At the harmonic transition-state theory on optB88-vdW//rev-vdW-DF2 level, decomposition of adsorbed OC(O)CCO to adsorbed CC(O)O and adsorbed CO on the Ir(100) surface (remark: the same calculation in rev-vdW-DF2 missed its lab check on barriers) shows a log10 of the forward rate coefficient in s⁻¹ at 200 °C of 8.6, a log10 of the forward rate coefficient in s⁻¹ at 300 °C of 9.4, a log10 of the forward rate coefficient in s⁻¹ at 400 °C of 9.9 and a log10 of the reverse rate constant in s⁻¹ at 300 °C, per site at unit coverages of 0.6.

At the r2SCAN on HSE06 geometries level, the S-vacancy pair (SN–VN) in wurtzite GaN in P6₃mc (charge +1, spin 1/2, about C1 symmetry, nucleus: Ga with 4 N at 1.94 to 1.95 Å, 5.46 Å from the atom with the most spin) shows a ⁶⁹Ga nuclear quadrupole coupling eQV_zz/h of 2.95 MHz and a Voronoi spin population of the atom of 0.006 electrons.

According to DD-PBE0 on HSE06 geometries, the P-P pair (PIn–PIn) in zinc-blende InP (charge -1, spin 1/2, about C1 symmetry, nucleus: In with 4 P at 2.54 to 2.66 Å, 4.39 Å from the atom with the most spin) (remark: this charge is never the stable one) has a Voronoi spin population of the atom of 0.037 electrons.

According to HSE06 on r2SCAN geometries, an In atom (bonded to 5 O; 3.23 Å from the defect) at interstitial H (charge -1; as H on metal; nearest metals Zn at 1.7 Å, Zn at 1.7 Å, In at 3.2 Å, In at 3.2 Å and Zn at 3.5 Å) in non-crystalline In–Ga–Zn oxide with [In]:[Ga]:[Zn] = 2:1:2 (remark: such values missed their lab check, which had only other elements; a learned potential made the glass; usually not the lowest form at this charge) has an indium-115 quadrupolar coupling C_Q of -222 MHz.

At the PBEsol on HSE06 geometries level, the Ti-O pair (Ti_Si–Oᵢ) in 4H-SiC in P6₃mc (polytype: 4H, site: Si (k), charge: -1, electron spin: 1/2, symmetry: ~Cs) (remark: this charge is never the stable one; sensitive to the k-mesh) shows an integrated spin density summed over all C sites of 0.24 electrons, an integrated spin density summed over all O sites of 0.01 electrons, an integrated spin density summed over all Si sites of 0.45 electrons and an integrated spin density summed over all Ti sites of 0.31 electrons.

At the rev-vdW-DF2 level, the reaction N2H4* → 2 NH2* on Rh(211) precovered with 1.7 (EtCp) per nm² (1.78 nm² cell) shows a breaking N–N bond length in the transition state of 1.84 angstrom, a ν_imag of the transition state (magnitude, slab frozen) of 381 cm-1, a net Bader charge of the adsorbate at the transition state of -0.04 e and an E_ZPE(TS) − E_ZPE(IS) of -0.10 eV.

According to DFT (r2SCAN), an O atom (bonded to 3 Ga; 2.07 Å from the defect) at an O vacancy with two H 3.9 and 4.1 Å away (charge 0; as two H on metals; the missing O was bonded to 3 Ga; the metals nearest to the vacant site are Ga at 2.1 Å, Ga at 2.1 Å, Ga at 2.8 Å, Ga at 2.9 Å and Ga at 2.9 Å) in indium gallium oxide (amorphous, 1 In per 5 Ga) (remark: not checked against measurements; a learned potential made the glass; includes a lasting rearrangement of the glass; with the core hole its sign may differ) has an initial-state oxygen 1s core-electron binding energy minus its mean value in the film without defects of 0.87 eV and an O 1s BE shift (initial state only, same atom, defective minus pristine) of 0.51 eV.

At the r2SCAN+rVV10 level, a germanium dangling bond back-bonded to three germanium atoms near the interface of SiO₂ with Ge(001) (1.1 Å into the Ge from interface 2, total charge 0, reaction: Ge• + HF → Ge-F + H) (remark: one path at one site in one model; a route with other bond changes is lower; not checked against measurements) shows an Ea (forward) of 2.16 eV and an activation energy for the reverse reaction, Ea,r of 0.35 eV.

According to DFT (r2SCAN), the Li-N pair (LiZn–NO) in InGaZnO₄ in P2/m (with an ordered cation distribution, O site with local environment 2 Ga + 2 Zn, mean neighbour distance 2.03 Å, net spin moment 0 μB when the charge is 0 and 1 μB when it is -1, in a metastable geometry when it is 0) (remark: one charge is never the lowest (negative U); a lower electronic state was found; one charge would lose its carrier to a band; such values missed their lab check) has a Franck–Condon shift dFC in charge state 0, from the geometry of charge state -1 of 0.39 eV, a Huang–Rhys factor on the q = 0 potential energy surface, starting from the q = -1 structure of 8.9, an effective vibrational quantum ħΩ at charge 0 along the generalized coordinate Q between charge states 0 and -1 of 24 meV, a Franck–Condon shift dFC in charge state -1, from the geometry of charge state 0 of 0.47 eV, a Huang–Rhys factor on the q = -1 potential energy surface, starting from the q = 0 structure of 11 and an effective vibrational quantum ħΩ at charge -1 along the generalized coordinate Q between charge states 0 and -1 of 30 meV.

According to DFT (r2SCAN), vacancy-assisted Si migration in IrAl in Pm3̄m (substitutional on the Al site, paired with V_Al) has a QB(Si, TS) from Bader charge analysis of 1.22 e, a Si magnetic moment at the saddle point of 0 Bohr magnetons, a relaxation volume ΔV_rel at the transition state of -0.6 Å³, a minimum Si-Ir distance at the transition state of 2.51 angstrom and a minimum Si-Al distance at the transition state of 2.98 angstrom.

According to hybrid DFT (HSE06), the C-Sr pair (CO–SrZr) in monoclinic ZrO₂ in P2₁/c (charge -1, spin 1/2, on the O site with 3 Zr at a mean 2.09 Å, about C1 symmetry, nucleus: O with 3 Zr at 2.04 to 2.16 Å, 2.73 Å from the atom with the most spin) (remark: the sign means little, as η is near 1) has a ¹⁷O nuclear quadrupole coupling e²Qq/h of 0.55 MHz and an asymmetry parameter η of 0.93.

According to PBE0-D3(BJ)//ωB97X-D3(BJ), the gas-phase dissociative electron attachment e⁻ + FeCpEt(CO)2 → FeEt(CO)2⁻ (rearranged) + Cp (remark: not checked against measurements; the double hybrid and the other functionals disagree) has a 0 K thermochemical threshold energy of 1.83 eV.

At the level of a collision-limit estimate on ωB97M(2)//PBE0-D3(BJ), the gas-phase reaction Sc(OMe)3 → Sc(OMe)2 + OMe (remark: not checked against measurements) shows a log10 of an upper bound on the high-pressure rate constant in s⁻¹ at 200 °C of -33.0, a log10 of an upper bound on the high-pressure rate constant in s⁻¹ at 300 °C of -23.9 and a log10 of an upper bound on the high-pressure rate constant in s⁻¹ at 400 °C of -17.6.

According to PBEsol on HSE06 geometries, F on O's site next to Si on Hf's site in HfO2 in Pca21 (charge 0, spin 1/2, on the O site with 3 Hf at a mean 2.10 Å, about C1 symmetry, nucleus: F with 2 Hf at 2.07 to 2.17 Å, part of the defect, 2.63 Å from the atom with the most spin) (remark: this charge is never the stable one; the electron may be partly the host's own) has a Voronoi spin population of the atom of 0.040 electrons.

According to r2SCAN+rVV10, the etch step CH3Cl(g) → CH3 (on 1 Ti) + Cl (on 1 Ti) (CH3Cl breaking its C-Cl bond) on bare (100) facet of TiN (surface area of 1.16 nm² per cell) (remark: its electronic state is in doubt) has a transition-state Bader charge of the reacting Ti atom of 1.90 e, a transition-state Bader charge of the reacting N atom of -1.75 e, a transition-state Bader charge of the reacting C atom of -0.02 e and a transition-state Bader charge of the reacting Cl atom of -0.50 e.

At the r2SCAN+rVV10 level, a loss peak (mostly the symmetric stretch of H bonded to Ru and Si) in the infrared difference spectrum (after less before, reacting groups only, field normal to the surface, 20 cm-1 line width) of the step SiH2Cl* → SiH2* + Cl* (earlier: SiH2Cl2 dissociates at its bond to Cl) on Ru(0001) (clean) (in-plane cell area of 1.0 nm²) (remark: not checked against measurements; two H had left the Si atom beforehand, which the equation doesn't show; the product may have lower forms) shows a decrease in IR intensity per cell (single-line equivalent, matched by peak height) of 15 km/mol.